First-principles data

paraelectric LiNbO₃ was studied in GGA-PBE (remark: doubtful: it includes the strain energy of another functional's geometry), where its ΔHf equals -2.52 eV/atom. In experiments on LiNbO3 (hexagonal, R3c), the formation enthalpy is -1365.2 kJ/mol (298 K).
Within PET-OMat-S (machine-learned potential), Ge2 Sb2 Te5 in Cm is found to have a ΔHf of -0.08 eV/atom. Experimentally, Ge2 Sb2 Te5 (layered tetradymite-like, P-3m1) has a formation enthalpy of -96.16 kJ/mol (298 K, silver-saturated, extrapolated from 455-505 K, EMF of galvanic cells).
Al3B5N8 in Pmm2 was studied in LAK (remark: doubtful: it includes the strain energy of another functional's geometry), where its ΔHf equals -1.02 eV/atom.
Within revPBE, Al4 Co2 Mn1 Ni1 in Cmmm (Cmmm order with 71% unlike pairs) (remark: doubtful: it includes the strain energy of another functional's geometry) is found to have a ΔHf of -0.46 eV/atom.
Within TPSS, Al4 S1 Se3 in P3m1 (remark: doubtful: it includes the strain energy of another functional's geometry) is found to have a ΔHf of -0.77 eV/atom.
Al8 As1 P7 in R3m was studied in GGA-PBE, where its ΔHf equals -0.61 eV/atom.
Within LAK, HfTaFe4 in P63mc (remark: doubtful: it includes the strain energy of another functional's geometry) is found to have a ΔHf of -0.02 eV/atom.
O4 Sn1 Zr1 in P2₁ was studied in r²SCAN (remark: doubtful: it includes the strain energy of another functional's geometry), where its ΔHf equals -2.37 eV/atom.
Mn1 O8 Tl2 V2 in P4bm was studied in PBE+U, where its ΔHf equals -1.89 eV/atom.
Cu1 Li1 Mn1 O3 in C2/m was studied in PBE+U, where its ΔHf equals -1.70 eV/atom.
C3 Si5 in Cmm2 was studied in PET-OMat-S (machine-learned potential), where its ΔHf equals 0.45 eV/atom.
Ga3Te4 in Fd-3m was studied in LDA, where its ΔHf equals -0.16 eV/atom.
orthorhombic GeSe was studied in GGA-PBE (remark: doubtful: it includes the strain energy of another functional's geometry), where its ΔHf equals -0.23 eV/atom. When it is measured, the formation enthalpy is -50.3 kJ/mol, or -0.261 eV/atom (298.15 K, fluorine combustion calorimetry).
An ultrathin sheet of Mn2 P1 S6 V1 was studied in MACE-MPA-0 (machine-learned potential), where its ΔHf equals -0.46 eV/atom.
Within r2SCAN+D3(BJ), O4 Sc1 Ta1 in P-4m2 is found to have a ΔHf of -3.38 eV/atom.
Au4 P2 Sr1 in R-3m was studied in MACE-MPA-0 (machine-learned potential), where its ΔHf equals -0.23 eV/atom.